DFT results

| Formula | System | Functional | Remark | Result |
|---|---|---|---|---|
| InGaZnO₄ quenched into the amorphous state at 3 K ps⁻¹ | Zn atom (bonded to 4 O at 1.91 to 2.03 Å), quenched sample no. 7, free of defects | r2SCAN with semicore states | such values missed their lab check; a learned potential made the glass | ⁶⁷Zn quadrupolar coupling constant C_Q 17.4 MHz |
| non-crystalline In–Ga–Zn oxide with [In]:[Ga]:[Zn] = 1:1:2 | Zn atom (neighbours O at 1.90, 1.96, 1.99 and 2.13 Å; nearest metal Ga at 2.72 Å; 2.5 Å from the defect) at interstitial H (charge +1; as a hydroxyl; nearest metals In at 2.5 Å, Zn at 2.5 Å, In at 2.7 Å, In at 2.7 Å and Zn at 2.7 Å) | r2SCAN | such values missed their lab check; a learned potential made the glass | ⁶⁷Zn quadrupolar coupling constant C_Q -20.7 MHz; quadrupolar asymmetry parameter η_Q 0.31 |
| non-crystalline In–Ga–Zn oxide with [In]:[Ga]:[Zn] = 2:3:1 | Zn atom (bonded to 5 O at 1.97 to 2.22 Å), quenched sample no. 1, free of defects | r2SCAN with semicore states | such values missed their lab check; a learned potential made the glass | ⁶⁷Zn quadrupolar coupling constant C_Q -17.8 MHz |
| non-crystalline In–Ga–Zn oxide with [In]:[Ga]:[Zn] = 5:1:3 | Zn atom (bonded to 4 O; 3.74 Å from the defect) at an O vacancy holding two H (charge 0; as two H on metals; the missing O was bonded to 3 In and 1 Ga; nearest metals Ga at 1.9 Å, In at 2.3 Å, In at 2.3 Å, In at 2.4 Å and In at 3.5 Å) | LAK on r2SCAN geometries | such values missed their lab check; a learned potential made the glass; the sign means little, as η is near 1 | ⁶⁷Zn quadrupolar coupling constant C_Q 15.8 MHz |